First-principles data

PBEsol gives a neutral Ga vacancy (V$_\text{Ga}$) in GaZn$_{2}$Pd$_{4}$Mg (P4/mmm) (32-atom cell) a density of states within about 0.4 eV of the Fermi level of 0.254 states/eV per atom. rVV10 gives a neutral Hf vacancy (V$_\text{Hf}$) (site 2 of 2) in PtHf$_{3}$Se$_{8}$ (P-3m1) (36-atom cell) a density of states within about 0.4 eV of the Fermi level of 0.366 states/eV per atom. PBEsol predicts that Mn replacing Ru (Mn$_\text{Ru}$) (13-fold site) in Ru$_{3}$MoSi$_{2}$ (P4/mmm) (1 in 12) has a density of states within about 0.4 eV of the Fermi level of 0.521 states/eV per atom. PBEsol predicts that a neutral Au-on-Pd antisite (Au$_\text{Pd}$) in AuPd$_{3}$P$_{8}$ (R-3) (24-atom cell) has a density of states within about 0.4 eV of the Fermi level of 0.400 states/eV per atom. WC predicts that Pb replacing Ru (Pb$_\text{Ru}$) in B2 RuTi (Pm-3m) (25% Pb) has a density of states within about 0.4 eV of the Fermi level of 0.877 states/eV per atom. r²SCAN predicts that AlV$_{3}$N (Cmcm) has a density of states within about 0.4 eV of the Fermi level of 0.778 states/eV per atom, a shear modulus (Hill average) of 78.22 GPa, a Young's modulus (Hill average) of 206.6 GPa, a Poisson's ratio (Hill average) of 0.321, a longitudinal speed of sound in a polycrystal of 7.407 km/s and a transverse speed of sound in a polycrystal of 3.806 km/s. HSE06 gives a neutral Y vacancy (V$_\text{Y}$) (16-fold site) in Al$_{2}$AgY (C2/m) (36-atom cell) a density of states within about 0.4 eV of the Fermi level of 0.404 states/eV per atom. rev-vdW-DF2 gives Ti3S5Te (P31m) a density of states within about 0.4 eV of the Fermi level of 0.348 states/eV per atom.